Calculations on rhombohedral CsSbSTe in R3m with DFT-HSE06 yield a theoretical electronic band gap of 1.41 eV.
Experimentally, unstrained GaCuSe2 (I-42d) has a band gap of 1.68 eV (bulk). With HSEsol, we obtain for chalcopyrite GaCuSe2 ((110) plane strained biaxially by +1.5%) a theoretical direct band gap of 1.338 eV, an energy difference ΔE with respect to the unstrained lattice of 3.878 meV atom⁻¹ and a ⟨σ_∥⟩ (tension positive) of 1.442 GPa.
Experimentally, GeSe2 (amorphous) has an optical gap of 2.2 eV (optical absorption). With r²SCAN-L, we obtain for orthorhombic GeSe2 in C2221 a theoretical electronic band gap of 1.22 eV.
With DFT (LDA), we obtain for rhombohedral SnBaSc2O6 in R3 a theoretical direct band gap of 2.787 eV.